Calculated properties

O vacancy near the nitrided SiO2/Si(001) interface, 0.9 Å into the Si from interface 1, at a site bonded to 2 Si, Fermi level at the VBM of Si, against O2 molecules / HSE06 hybrid DFT (remark: one site in one model; not checked against measurements) / E_form(q = 0) 4.51 eV / E_form(q = -1) 7.50 eV / E_form(q = -2) 9.02 eV
As2Se3 (amorphous), one CO2 molecule, most stable site in a single supercell, center 2.54 Å from the nearest unperturbed host atom, shortest guest–host distance d(O–As) = 2.93 Å / rev-vdW-DF2 on r2SCAN+rVV10 geometries (remark: not checked against measurements; a learned potential made the glass) / gas insertion energy E_ins (w.r.t. the free gas, negative for binding) -0.10 eV
AlN(10-10) passivated with one NH2 group on every outermost Al and one H atom on every outermost N, band of the Al-N stretch of NH2 bonded to Al (one mode per cell) at the reacting site after the step N-H* + Hf(NEtMe)4 → N-Hf(NEtMe)3* + HNEtMe, 0.9 nm² supercell / DFT (PBEsol) (remark: not checked against measurements; the product may have lower forms) / IIR per cell (E ⊥ surface) 10 km/mol
the reaction Ni(Me-amd)2* → Ni(CH3NC(CH3)NCH2)(Me-amd)* + H* on Ni/Si-terminated NiSi(111) precovered with 3.9 I per nm², 1.54 nm² cell, Me-amd: N,N'-dimethylacetamidinate / rev-vdW-DF2 (remark: the barrier may be far too high, as the path may not begin at the reactant's lowest pose; the layer rearranges into a higher form than its reference, and a lower one may exist) / breaking C-H bond distance at the TS 1.67 Å / magnitude of the imaginary vibrational wavenumber at the saddle point, slab kept rigid 874 cm^-1 / q_ads(TS), net Bader charge -1.54 e / E_ZPE(TS) − E_ZPE(IS) -0.15 eV
OH-terminated amorphous Ta2O5 (4.7 OH nm⁻²), C atom (in C6H15O3Ti; bonded to H, O and 2 C; one of 2 alike) of the adsorbed product of the step O-Ti(OiPr)3* + H2O → O-Ti(OH)(OiPr)2* + iPrOH (earlier: Ti(OiPr)4 binds at O-H and loses OiPr as iPrOH), coverage 0.79 × 10¹⁴ cm⁻² / r2SCAN ΔSCF on r2SCAN+rVV10 geometries (remark: its lab check passed, but had no case like this; one small patch, and a learned potential made the glass; the surface is metastable, as it has a lower form; the product may have lower forms) / C 1s core ionization energy (relative to the vacuum level of the surface with no adsorbate, calibrated using one experimental peak) 290.81 eV
non-crystalline In–Ga–Zn oxide with [In]:[Ga]:[Zn] = 1:3:2, metal with a share of the trapped electrons at an O vacancy (charge 0) / r2SCAN ΔSCF (remark: not checked against measurements; a learned potential made the glass; some sites include a lasting rearrangement of the glass) / In 3d core-level shift (CLS) averaged over 15 In sites and referenced to the mean In binding energy in the defect-free film -0.35 eV / lowest In 3d binding energy shift among 15 In sites with respect to the In average in the defect-free film -0.67 eV / highest In 3d core-level shift among 15 In sites, relative to the mean In 3d binding energy of the defect-free film 0.07 eV / dispersion (1 s.d.) of indium 3d core-level shifts among the 15 such sites occupied by indium 0.21 eV / avg. ΔBE(In 3d) (6 sites bonded to 3 O, vs. mean In BE of the defect-free film) -0.35 eV / avg. ΔBE(In 3d) (7 sites bonded to 4 O, vs. mean In BE of the defect-free film) -0.30 eV
W(110) with no preadsorbed species, band of the W-F stretch of F bonded to Mo and W (mixed with the antisymmetric Mo-F stretch of F bonded to Mo and W; 3 modes per cell) at the reacting site after the step MoF6 → MoF5* + F*, 1.1 nm² supercell / r2SCAN+rVV10 (remark: such values missed their lab check in r2SCAN+rVV10; the product may have lower forms) / harmonic wave number of the lowest-energy mode in the band 328 cm^-1 / upper end of the band's harmonic frequency range 344 cm^-1
OH-terminated α-cristobalite SiO2(101) with 4.9 single Si-OH groups per nm², band of the bend of OH bonded to Si (mixed with the Si-O stretch of OH bonded to Si; one mode per cell) at the reacting site after the step O-MoCl3(OH)* + H2O → O-MoCl2(OH)2* + HCl (earlier: MoCl5 binds at O-H and loses Cl as HCl, then H2O replaces the grafted group's Cl with OH, releasing HCl), 1.6 nm² supercell / DFT (PBEsol) (remark: not checked against measurements; the product may have lower forms) / IIR per cell (E ⊥ surface) 2.4 km/mol
initially bare α-Al2O3(1-102), after replacing 0.8 O per nm² by S, reaction O(surface) + 1/2 S2(g) → S(surface) + 1/2 O2(g), surface unit cell of 1.22 nm² / r2SCAN+rVV10 (remark: not checked against measurements) / mean reaction energy between zero coverage and this coverage 2.30 eV
a-GaZnO (Ga:Zn = 5:1), O atom (bonded to 3 Ga and 1 Zn; 3.74 Å from the defect) at interstitial H (charge -1; as H on metal; nearest metals Zn at 1.7 Å, Ga at 1.7 Å, Zn at 2.5 Å, Ga at 2.9 Å and Ga at 3.1 Å) / HSE06 on r2SCAN geometries (remark: such values missed their lab check; a learned potential made the glass; usually not the lowest form at this charge) / nuclear quadrupole coupling constant C_Q of ¹⁷O 3.68 MHz
a free-standing (100) film of 8 cation layers cut from tetragonal (P42/nmc) Hf0.5Zr0.5O2, indexed on a 3.6 × 3.6 × 5.2 Å cell, Hf and Zr in alternate planes, with 5 H2O taken up on each face per 37 Å² cell / PBEsol on r2SCAN+rVV10 geometries (remark: the same calculation in r2SCAN+rVV10 missed its lab check; the bare film is only metastable; it may have no barrier to the lower form; only metastable) / E_ads per H2O on the clean slab (negative if exothermic) -1.141 eV
H_i defect in amorphous In-Sn-Zn oxide, cation ratio In:Sn:Zn = 1:1:1, 150-atom model no. 2 / HSE06 + transition-state theory with r2SCAN prefactors (remark: a learned potential made the glass; the activation energy is too high, to judge by measurements on In-Ga-Zn oxides) / log10(D [cm²/s]) (q = +1, T = 100 °C) -19.9 / log10(D [cm²/s]) (q = +1, T = 200 °C) -16.3 / log10(D [cm²/s]) (q = +1, T = 300 °C) -13.9 / log10(D [cm²/s]) (q = +1, T = 400 °C) -12.2
GaF3(01-12) slab at its fivefold-coordinated site, top Ga atom (originally bonded to 5 F) carrying 1 dmae (the surface has 1 F fewer; dmae = 2-dimethylaminoethoxide), surface unit cell of 2.01 nm² / r2SCAN+rVV10 / Ga Bader charge 2.12 e / Q_Bader(ligands, total) -0.40 e / outward shift of the Ga atom 0.51 Å / shortest Ga–surface bond length 1.90 Å / remaining back-bond count of the Ga atom to the surface 4
slab model of the orthorhombic Pca21 ZrO2 (001) surface (free-standing, 3 cation layers), polar axis [001], no adsorbates / r2SCAN on r2SCAN+rVV10 geometries (remark: not checked against measurements; it may have no barrier to the lower form; only metastable) / E_vac at the face with positive polarisation charge referenced to E_vac at the face with negative polarisation charge -2.26 eV
TaAs in I41md, free-standing (001) nanofilm (thickness 0.59 nm), 4 atomic layers thick, inequivalent surfaces, Ta-terminated top covered by an ordered oxygen overlayer at 8.4 atoms nm⁻² / PBEsol on rescaled r2SCAN geometries (remark: this method missed its lab check on elements' work functions) / average work function of the top and bottom surfaces 5.10 eV
α-AlF3(01-12) with a single AlF3 ad-unit, reaction Al* + 3 F* + 2 THF(g) → AlF3(THF)2(g) at the added Al atom (originally bonded to 5 F), surface unit cell of 1.92 nm² / RPBE//r2SCAN+rVV10 (remark: not checked against measurements) / overall reaction energy, normalised to the number of atoms removed 0.41 eV
one Sb atom adsorbed on θ-TaN(0001) with NH occupying every site of the next N layer / RPBE (remark: not checked against measurements; an idealized termination) / adatom adsorption energy, E_ads = E(slab+atom) − E(slab) − E(atom) -0.173 eV
a shorted capacitor of tetragonal (P4mm) PbZr0.5Ti0.5O3 (001) between O-ended IrO2(101) electrodes, 11 cation planes thick, ending in PbO, ordered alloy, rutile IrO2 strained to fit the film, single domain, at the interface that the polarization points away from / r2SCAN+rVV10 (remark: not checked against measurements; the electrode is strained by up to 5.9%; an interface reacted; the film reconstructed here) / out-of-plane separation Δz between the film's outermost cations and the electrode's terminating plane 1.77 Å / buckling of the interfacial electrode plane 0.29 Å / net Bader charge on the half of the electrode adjacent to the interface -0.33 e/nm² / avg. Bader charge, outermost film O -1.04 e / maximum vertical offset Δz of the film's O from its outermost cations (positive toward the electrode) 0.88 Å
the transition state in the aqueous cleavage of the Ti-O bond of Ti(OH)3-OSi(OH)3 (a cluster model of a silicate of Ti) by acid hydrolysis with H3O⁺, 3 further explicit waters, etchant at 1 mol/L, hydrolysis; at this point: Ti-O breaks / B3LYP-D4/C-PCM / magnitude of the imaginary vibrational frequency 69 cm^-1
MgZnO2 (Pmc21) with 12.5% of the Mg sites occupied by Zr (2.6×10²¹ cm⁻³), chemically ordered alloy, neutral supercell dopants, host r2SCAN lattice constants, m site symmetry, SOC neglected / HSE06 on r2SCAN geometries (remark: not checked against measurements; the host is distorted throughout the cell; another form is close in energy, and other methods may prefer it) / shift of the valence band maximum on doping, referenced to the host atomic cores -0.188 eV / spectral weight PKm(k) of the valence band edge state 74 % / percentage contribution of zirconium to the valence band maximum (VBM) 0.3 %
the gas-phase protolysis SnCl2 + HI → SnClI + HCl / ωB97M-V//ωB97X-D3(BJ) / ΔH of reaction at 298 K -10.1 kJ mol⁻¹ / ΔG_rxn (100 °C, 1 bar) -11.5 kJ mol⁻¹ / ΔG_rxn (200 °C, 1 bar) -11.8 kJ mol⁻¹ / ΔG_rxn (300 °C, 1 bar) -12.0 kJ mol⁻¹ / ΔG_rxn (400 °C, 1 bar) -12.2 kJ mol⁻¹
amorphous In-Zn oxide (In:Zn = 1:5), O atom (bonded to 4 Zn; 3.33 Å from the defect) at an O vacancy with one H 2.7 Å away (charge -1; as H on metal; the missing O was bonded to 4 Zn; the metals nearest to the vacant site are Zn at 1.6 Å, Zn at 1.7 Å, Zn at 1.7 Å, Zn at 2.8 Å and Zn at 3.1 Å) / r2SCAN meta-GGA (remark: not checked against measurements; a learned potential made the glass; metals trap two of the electrons, and in HSE06 such forms are almost never as stable as charge +1; without the cell's charged background, about 0.2 eV higher per unit of positive charge; with the core hole its sign may differ) / initial-state O 1s core-level shift (CLS) from the mean O binding energy in the defect-free film 0.11 eV / initial-state O 1s core-level shift (CLS) from the same atom's binding energy in the pristine structure -0.10 eV
aminated m-HfO2(001) surface, with 3.8 nm⁻² bridging NH2 and 3.8 nm⁻² bridging OH, recoil ejection of H from the surface, H atom 1.39 Å below the topmost atom, with 1 H-O bond to the surface, recoil along the outward surface normal, 1.06 nm² cell, 0 K / PBEsol on r2SCAN geometries (remark: not checked against measurements) / ΔE for removal of neutral H to infinity (all atoms frozen) 5.33 eV
one Nb atom on free-standing monolayer 1H-WSe2 with two neighbouring Se vacancies in the upper face / HSE06+rVV10 on r2SCAN+rVV10 geometries (remark: the same calculation in r2SCAN+rVV10 missed its lab check) / binding strength at the deepest site, measured from the isolated atom (positive if bound) 6.11 eV / energy at the most stable site relative to an adatom on the pristine sheet -4.34 eV
bixbyite In2O3 in Ia-3, Zn on the In site, C2-symmetric In site, neutral, 1 unpaired electron, 1e20 defects/cm³, 300 K, relaxation-time approximation / PBEsol (partly with r2SCAN force constants) + T-matrix and Boltzmann transport (remark: the same calculation in r2SCAN missed its lab check; leaves out scattering by the defect's spin or reorientation; the change in the bonds probably reaches beyond the atoms calculated; sensitive to a small gap between the defect's levels) / cut-off frequency below which phonon modes account for 50% of the lattice heat conduction 1.5 THz / phonon MFP at 50% thermal conductivity accumulation 130 nm
hexagonal La2O3 in P-3m1, Ni on the La site, N↑ − N↓ equivalent to 4 μB at q = +1 and 3 μB at q = 0 / r2SCAN meta-GGA (remark: the same atoms are lower as another defect) / ΔQ in the one-dimensional configuration coordinate diagram (+1/0) 1.94 amu^½ Å / maximum displacement of any atom between the q = +1 and q = 0 geometries 0.10 Å
near-interfacial O_i defect in the SiO2-on-4H-SiC(11-20) structure, d = 0.4 Å into a-SiO2 (interface 2), coordination 1 C + 2 Si for charge 0 and 2 Si for charge -2 / HSE06 hybrid DFT (remark: one site in one model; shallow levels aren't counted; its rebonding leaves an atom further out short of a bond; its depth differs with its charge) / favored charge state with the Fermi energy at the 4H-SiC VBM 0.00 e / stable defect charge in the n-type limit (EF = E_CBM) of 4H-SiC -2 e
a-InZnO (In:Zn = 2:1), O atom (bonded to 3 In and 1 Zn at 2.07 to 2.19 Å), defect-free, melt-quenched sample 6 / r2SCAN with semicore states (remark: such values missed their lab check; a learned potential made the glass) / nuclear quadrupole coupling constant C_Q of ¹⁷O 2.08 MHz
zinc-blende SiGe, Hg on the Si site, an ordered alloy, charge 0, spin 1, about C3v symmetry, nucleus: Si with 4 Ge at 2.36 to 2.41 Å, 2.36 Å from the atom with the most spin, mean of 3 alike / HSE06 hybrid DFT (remark: the ground state is unsure) / site spin magnetisation (Voronoi-cell integration) 0.010 electrons / s-orbital spin population in the atom's PAW sphere -0.001 electrons / p-orbital spin population in the atom's PAW sphere 0.001 electrons / d-projected spin magnetization within the atom's PAW sphere 0.002 electrons
SiO2 glass with six Si atoms per OH group (represented by Si36O75H6), reaction Si-OH + HBr → Si-Br + H2O of one molecule with one Si-OH bond, one representative site: d(Si–O) = 1.61 Å, ∠Si–O–H = 121°, attacked Si neighbors 4 O, leaving O neighbors 1 H + 1 Si / r2SCAN+rVV10 (remark: this method missed its lab check on reaction energies; the glass is a bond-switching model; includes a lasting rearrangement of the glass) / reaction free energy ΔG (T = 25 °C, p = 1 bar for each gas, byproduct desorbed into the gas) 0.72 eV / reaction free energy ΔG (T = 400 °C, p = 1 bar for each gas, byproduct desorbed into the gas) 0.68 eV / reaction free energy ΔG (T = 900 °C, p = 1 bar for each gas, byproduct desorbed into the gas) 0.65 eV
NiAl in Pm-3m, Bi migration by the vacancy mechanism, starting from Bi on Ni's site and a vacancy of Ni, whose lowest pair has Bi moved to Al's site / optB86b-vdW on r2SCAN geometries (remark: the same calculation in r2SCAN missed its lab check; may not be converged with the cell's size; an upper bound) / diffusion activation energy at constant vacancy concentration 1.64 eV
the gas-phase oxidative addition Ir(Me-amd)(CO) + CH4 → IrH(Me-amd)(CH3)(CO), Me-amd: N,N'-dimethylacetamidinate / ωB97X-D3(BJ) / distance in the product between the formerly bonded C and H atoms 2.18 Å / Mayer's bond order for the ruptured carbon-hydrogen bond in the reaction product 0.07 / product Ir-C bond length (bond formed by the reaction) 2.08 Å / Ir-C Mayer BO (bond formed, product) 0.97 / product Ir-H bond length (bond formed by the reaction) 1.54 Å / Ir-H Mayer BO (bond formed, product) 0.94